## TaNb<sub>2</sub>Mo<sub>3</sub> (space group #38), (110) facet, 7.8 Å film
hybrid DFT (HSE06) results
remark: doubtful: it includes the strain energy of another functional's geometry
specific surface energy: 3.1 J/m2

## YSc<sub>2</sub>N<sub>3</sub> (space group #11), (100) facet, 16.9 Å film
MACE-MPA-0 (machine-learned potential) results
specific surface energy: 2.6 J/m2

## ThCr2Si2-type BaRu<sub>2</sub>As<sub>2</sub>, (101) facet, 7.8 Å film
rev-vdW-DF2 results
specific surface energy: 1.4 J/m2

## BaAg2HfSe4 (space group I222), (001) surface, 4.2 Å film
DFT (PBEsol) results
specific surface energy: 0.3 J/m2

## SrRuOsO<sub>6</sub> (space group #149), (11-20) facet, 7.9 Å film
DFT (PBEsol) results
specific surface energy: 1.1 J/m2

## RhPtNiGa (space group #216), (110) facet, 8.4 Å film
hybrid DFT (HSE06) results
remark: doubtful: it includes the strain energy of another functional's geometry
specific surface energy: 1.1 J/m2

## Mg<sub>5</sub>VRh<sub>6</sub> (space group #65), (010) facet, 19.4 Å film
rev-vdW-DF2 results
remark: doubtful: it includes the strain energy of another functional's geometry
specific surface energy: 1.6 J/m2

## SrZnGa (space group Imm2), (100) surface, 9.2 Å film
PET-OMat-S (machine-learned potential) results
specific surface energy: 0.7 J/m2

## Hf<sub>2</sub>CoSn (space group #11), (010) facet, 5.4 Å film
hybrid DFT (HSE06) results
remark: doubtful: it includes the strain energy of another functional's geometry
specific surface energy: 1.8 J/m2

## AuBiTe (space group #198), (001) facet, 3.4 Å film
DFT (r2SCAN) results
specific surface energy: 0.2 J/m2

## CoGa<sub>2</sub> (space group #139), (100) facet, 4.0 Å film
DFT (PBEsol) results
specific surface energy: 1.4 J/m2

## BaSr<sub>3</sub>Pd (space group #107), (100) facet, 12.1 Å film
PET-OMAD-S (machine-learned potential) results
specific surface energy: 0.3 J/m2

## FePtPdNi (space group #119), (100) facet, 5.7 Å film
BEEF-vdW results
remark: doubtful: it includes the strain energy of another functional's geometry
specific surface energy: 1.9 J/m2

## Ba<sub>2</sub>La<sub>4</sub>As<sub>3</sub>N<sub>2</sub> (space group #139), (101) facet, 14.3 Å film
HISS results
remark: doubtful: it includes the strain energy of another functional's geometry
specific surface energy: 0.7 J/m2

## Pb3SSeTe(100) slab (space group #12), 13.0 Å thick
r2SCAN+rVV10 results
remark: doubtful: it includes the strain energy of another functional's geometry
specific surface energy: 0.4 J/m2

## MgZrSb2 (space group P-3m1), (10-10) surface, 14.1 Å film
DFT-LDA results
remark: doubtful: it includes the strain energy of another functional's geometry
specific surface energy: 1.0 J/m2

## SrCu<sub>2</sub>In<sub>5</sub> (space group #12), (001) facet, 12.1 Å film
DFT-LDA results
specific surface energy: 0.9 J/m2

## Ta<sub>2</sub>Co<sub>2</sub>AlSb (space group #122), (110) facet, 10.2 Å film
LDA+U results
remark: doubtful: it includes the strain energy of another functional's geometry
specific surface energy: 2.6 J/m2

## KCaBrI<sub>2</sub> (space group #11), (010) facet, 4.6 Å film
DFT-LDA results
remark: doubtful: it includes the strain energy of another functional's geometry
specific surface energy: 0.2 J/m2

## Hf<sub>2</sub>CoCuGe<sub>2</sub> (space group #156), (11-20) facet, 6.1 Å film
DFT (PBEsol) results
specific surface energy: 2.2 J/m2

## B5P2AsSb2 (space group Imm2), (010) surface, 3.4 Å film
HISS results
remark: doubtful: it includes the strain energy of another functional's geometry
specific surface energy: 0.9 J/m2

## In<sub>3</sub>Se (space group #166), (10-10) facet, 4.5 Å film
DFT (PBEsol) results
specific surface energy: 0.4 J/m2

## SrPdAs (space group #194), (11-20) facet, 8.5 Å film
DFT (PBEsol) results
specific surface energy: 1.1 J/m2

## Fe<sub>2</sub>Ir (space group #12), (001) facet, 17.5 Å film
hybrid DFT (HSE06) results
remark: doubtful: it includes the strain energy of another functional's geometry
specific surface energy: 2.5 J/m2

## Sc<sub>8</sub>C<sub>2</sub>O (space group #12), (110) facet, 5.6 Å film
SevenNet-0 (machine-learned potential) results
specific surface energy: 1.3 J/m2

## 4H-Ag (space group P63/mmc), (10-11) surface, 9.0 Å film
CHGNet 0.3.0 (machine-learned potential) results
specific surface energy: 0.5 J/m2
experiment: Ag (Fm-3m): mean surface energy 1.13 J/m² (solid-vapor interface)

## ordered Ga<sub>0.8</sub>Al<sub>0.2</sub>As (space group #8), (010) facet, 6.0 Å film
DFT (PBEsol) results
specific surface energy: 0.8 J/m2

## Hf<sub>4</sub>AuC<sub>2</sub>P (space group #187), (11-20) facet, 5.0 Å film
DFT (PBEsol) results
specific surface energy: 2.4 J/m2

## TlMnCl<sub>3</sub> (space group #62), (001) facet, 21.7 Å film
r2SCAN+rVV10 results
specific surface energy: 0.3 J/m2

## K<sub>4</sub>ZnSb<sub>2</sub> (space group #166), (11-20) facet, 8.9 Å film
DFT (PBEsol) results
specific surface energy: 0.3 J/m2

## NbRh (space group #11), (110) facet, 9.5 Å film
PET-OMAD-S (machine-learned potential) results
specific surface energy: 2.3 J/m2

## ordered Cs<sub>0.6</sub>Rb<sub>0.4</sub>I (space group #12), (100) facet, 15.3 Å film
hybrid DFT (HSE06) results
specific surface energy: 0.2 J/m2